{"compound": "adsorbate-free Mo(110) surface", "system": "ordered monolayer of the thiol C11H24OS (R-SH → RS* + ½ H2, R = 11-hydroxyundecyl), packing density 3.58 molecules/nm², 1 per supercell", "method": "BEEF-vdW on rev-vdW-DF2 geometries", "remark": "not checked against measurements", "monolayer formation energy per molecule from the uncoated substrate and the vapor (negative values favorable) [eV]": -3.05, "surface work function prior to functionalisation [eV]": 4.79}
{"compound": "adsorbate-free Cu(100) surface", "system": "ordered monolayer of the phosphonic acid C8H19O3P (R-PO(OH)2 → RPO3H* + ½ H2, R = octyl), packing density 3.94 molecules/nm², 1 per supercell", "method": "BEEF-vdW on rev-vdW-DF2 geometries", "remark": "not checked against measurements", "monolayer formation energy per molecule from the uncoated substrate and the vapor (negative values favorable) [eV]": -1.63, "surface work function prior to functionalisation [eV]": 4.77}
{"compound": "clean (0001) facet of α-phase Al2O3", "system": "ordered monolayer of the alcohol C4H10O (R-OH → RO* + H*, R = butyl, H* on a surface anion), packing density 2.56 molecules/nm², 1 per supercell", "method": "r2SCAN+rVV10 on rev-vdW-DF2 geometries", "remark": "not checked against measurements", "monolayer formation energy per molecule from the uncoated substrate and the vapor (negative values favorable) [eV]": -2.31}
{"compound": "bare monoclinic HfO2(001)", "system": "ordered monolayer of the thiol C12H23F3S (R-SH → RS* + H*, R = 12,12,12-trifluorododecyl, H* on a surface anion), 3.79 molecules per nm², 1 per cell", "method": "BEEF-vdW on rev-vdW-DF2 geometries", "remark": "not checked against measurements", "monolayer formation energy per molecule from the uncoated substrate and the vapor (negative values favorable) [eV]": -1.54}